{"formula": "Si0.5Ge0.5(100), with OH on each dimer's Si and H on its Ge, on alternate sides of the row versus amorphous Si3N4 with 4.3 NH2 and 4.3 NH per nm²", "case": "initial uptake of MoF6 with no inhibitor, precursor at 10 Pa", "xc": "transition-state theory on optB88-vdW//r2SCAN+rVV10 (no better than guessing on published processes)", "remark": "r2SCAN+rVV10 missed its lab check on sticking probabilities; first steps on ideal surfaces, not a film's selectivity; one patch of a glass that a learned potential made; the limits are for a further step that takes 1 s or no time; the slab has a lower form; this approach missed its lab check on selectivity", "lower limit of log10 of the uptake rate on hydroxylated SiGe over that on Si3N4 (550 °C)": -0.1, "upper limit of log10 of the uptake rate on hydroxylated SiGe over that on Si3N4 (550 °C)": 0.9}